[revPBE] CaZn2Cu3 (Cmmm) (remark: doubtful: it includes the strain energy of another functional's geometry): ΔH_mix relative to CaZn5 (P6/mmm) and CaCu5 (P6/mmm) = -33.99 meV atom⁻¹